First-principles data

When Sc3B4C in C2/m, No. 12 is calculated with r2SCAN, the average volume per atom is 10.6 A^3/atom.
When CoHfO3 in Pnma, No. 62 is calculated with r²SCAN+U, the average volume per atom is 11.5 A^3/atom.
When BiInO3 in C2/c, No. 15 is calculated with r2SCAN, the theoretical electronic band gap is 3.44 eV.
When MgAuScSiS4 in P21/c, No. 14 is calculated with r²SCAN+rVV10, the formation enthalpy is -1.27 eV/atom.
When Ba2AgNbO6 in Fm-3m, No. 225 is calculated with HSE06, the formation enthalpy is -2.14 eV/atom.
We ran r2SCAN on MnPtO4 in I41md, No. 109 and found that its average volume per atom is 10.0 A^3/atom.
We ran r2SCAN on VRh2Ir in Cmcm, No. 63 and found that its formation enthalpy is -0.47 eV/atom.
We ran HSE06 on Li4Cu9AlAs2Cl2 in P4mm, No. 99 and found that its theoretical electronic band gap is 0.00 eV.